Computed values

When α-quartz SiO2 is calculated with PBEsol, the calculated band gap Eg is 6.68 eV. When it is measured, the band gap is 9.0 eV (quartz, approximate).
When ordered SnS1.25Se0.75 [Cm, monoclinic] (-1.5% biaxial strain in the (100) plane) is calculated with PBEsol, the strain energy is 2.543 meV atom⁻¹ and the mean in-plane stress (negative in compression) is -1.113 GPa.
When ZnBeS2 [R3m, rhombohedral] (+3% biaxial strain in the (0001) plane) is calculated with r2SCAN, the CBM effective mass is 0.42 m_e.
When ordered Mg0.5Zn0.5O [R-3m, rhombohedral] (-2% uniaxial strain along [0001]) is calculated with PBEsol, the static dielectric constant κ is 15.5.
We ran revPBE on AlMn3C [Pm-3m, cubic] and found that its atomic volume is 11.3 Å³ per atom.
We ran PET-OMat-S (machine-learned potential) on Ni3Pt2Fe3 [P4mm, tetragonal] and found that its E_form is -0.14 eV atom⁻¹.
When ordered GeSe0.75Te0.25 [P4mm, tetragonal] is calculated with SevenNet-0 (machine-learned potential) (remark: doubtful: it includes the strain energy of another functional's geometry), the E_form is -0.18 eV atom⁻¹.
We ran PBE on InAsAlN3 [P21, monoclinic] and found that its E_form is -0.20 eV atom⁻¹.
When Al5Ga2As7 [C2, monoclinic] (+3% biaxial strain in the (100) plane, other dimensions held) is calculated with PBE, the CBM effective mass is 0.07 m_e.
We ran PBEsol on Mg4Ir10CoNiB4 [P4/m] (-2.4% biaxial strain in the (001) plane) and found that its DOS near EF (about ±0.4 eV) is 0.598 states/eV per atom, its spin polarization P close to the Fermi level is -10.04 %, its highest spin moment of any atom is 1.654 Bohr magnetons, its strain energy is 21.55 meV atom⁻¹ and its mean in-plane stress (negative in compression) is -11.76 GPa.
When cubic CsPbBr3 [Pm-3m] (+0.8% uniaxial strain along [111]) is calculated with PBEsol, the CBM effective mass is 0.19 m_e.
When GaY3N4 [R-3m, rhombohedral] is calculated with MACE-MPA-0 (machine-learned potential) (remark: without LO-TO splitting), the top zone-centre optical mode is 545 cm^-1.